Calculated properties

* monoclinic HfO$_{2}$ (space group P2$_{1}$/c), Au atom occupying a Hf lattice site, spin state with total moment 0 μB for defect charge -1 and 1 μB for defect charge -2: DD-r2SCAN (remark: such values missed their lab check) vertical transition energy for radiative electron capture, initial charge state -1 1.41 eV, vertical absorption energy for exciting an electron from the defect at charge -2 to the conduction band 4.23 eV